Relaxed structures from a DFT study of the gas-phase protolysis AlF3 + PH3 → Al(PH2)F2 + HF

They can include metastable forms and fragments. Learned potentials proposed many of the starting structures.

A free molecule (1 Al, 2 F, 2 H and 1 P atoms, singlet), relaxed in ωB97X-D3(BJ):
6
pbc="F F F"
Al -0.583 -0.029 -0.719
F -1.919 -0.989 -0.627
F -0.083 0.442 -2.216
P 0.476 0.702 1.169
H 0.354 -0.572 1.785
H 1.755 0.446 0.608

The reactants' complex (1 Al, 3 F, 3 H and 1 P atoms, singlet), relaxed in ωB97X-D3(BJ):
8
pbc="F F F"
Al -0.785 -1.089 0.295
F -1.127 -0.761 1.886
F 0.308 -2.297 -0.017
F -1.999 -0.852 -0.811
P 0.625 0.868 -0.233
H 1.155 0.942 -1.534
H 1.789 1.05 0.534
H 0.035 2.139 -0.119
